Calculated properties

crystal	case	method	remark	reactive adsorption energy from the gas (negative if exothermic) [eV]
XeF2 adsorbed on the clean α-Al2O3(0001) surface	coverage 0.73 per nm², reacted: split into Xe (on Al) and 2 × F (on Al), 2 Xe-F bonds opened	RPBE-D3//r²SCAN+rVV10	not checked against measurements; other products may be lower	-4.11
XeF2 on am-HfO2 with a surface OH concentration of 6.7×10¹⁴ cm⁻²	coverage 0.84 per nm², reacted: split into Xe (unbound) and 2 × F (on Hf), 2 Xe-F bonds opened	HSE06-D3//r²SCAN+rVV10	not checked against measurements; one small patch, and a learned potential made the glass; other products may be lower	-3.04
Si(OEt)4 adsorbed on bare W(110)	coverage 0.88 per nm², reacted: split into SiC6H15O3 (on W) and C2H5O (on W), 1 Si-O bond opened	vdW-DF2	the same calculation in r2SCAN+rVV10 missed its lab check; other products may be lower	-1.81
Sn(NMe2)4 adsorbed on bare Si(100), with buckled dimers (p(2×2))	coverage 0.85 per nm², reacted: split into SnC6H18N3 (on Si) and C2H6N (on Si), 1 Sn-N bond opened	ωB97M-V//r²SCAN+rVV10	the same calculation in r2SCAN+rVV10 missed its lab check; other products may be lower	-6.59
H2O2 adsorbed on chlorinated rutile TiO2(110) with 2.6 terminal and 2.6 bridging Cl per nm²	coverage 0.87 per nm², reacted: split into OH (on Ti) and OH (on Cl), 1 O-O bond opened	r²SCAN+rVV10	not checked against measurements; depends on the slab's thickness; other products may be lower	-2.13
ZrCl4 adsorbate on the clean (110) face of rutile-structured SnO2	coverage 0.78 per nm², reacted: split into ZrCl3 (on O and Sn) and Cl (on Sn), 1 Zr-Cl bond opened	HSE06-D3//r²SCAN+rVV10	not checked against measurements; depends on the slab's thickness; other products may be lower	-4.45
Sn(NMe2)4 adsorbed on bare Si0.5Ge0.5(100), with buckled dimers (p(2×2))	coverage 0.82 per nm², reacted: split into SnC6H18N3 (on Ge and Si) and C2H6N (on Si), 1 Sn-N bond opened	r²SCAN+rVV10	this method missed its lab check; one random arrangement of the alloy; other products may be lower	-5.20
Me3SiCl on pristine AlN(10-10)	coverage 1.08 per nm², reacted: split into SiC3H9 (on Al and N) and Cl (on Al), 1 Si-Cl bond opened	ωB97M-V//r²SCAN+rVV10	not checked against measurements; other products may be lower	-3.09
O3 adsorbed on bare θ-TaN(0001), ending in Ta	coverage 1.12 per nm², reacted: split into 3 × O (on Ta), 2 O-O bonds opened	rev-vdW-DF2	the same calculation in r2SCAN+rVV10 missed its lab check; the surface is metastable, as it has a lower form	-17.89
bare Ta(110) with adsorbed AlMe2Cl	coverage 0.81 per nm², reacted: split into AlC2H5 (on Ta), H (on Ta) and Cl (on Ta), 1 Al-Cl and 1 C-H bonds opened	rev-vdW-DF2	the same calculation in r2SCAN+rVV10 missed its lab check; counts from the monomer, though the vapour can be largely dimers; other products may be lower	-3.50
HF adsorbed on hydroxylated wurtzite ZnO(10-10), with 3.0 terminal OH, 3.0 bridging OH and 3.0 H2O per nm²	coverage 0.75 per nm², reacted: split into F (unbound) and H (on O), 1 F-H bond opened	RPBE-D3//r²SCAN+rVV10	not checked against measurements; other products may be lower	-0.79
adsorbed CH3 on TMS-capped α-cristobalite SiO2(101), 2.4 O-TMS/nm² and 2.4 OH/nm²	coverage 0.61 per nm², reacted: CH4 (with H from the surface, unbound)	r²SCAN+rVV10	not checked against measurements; one of several forms of this termination; other products may be lower	-0.42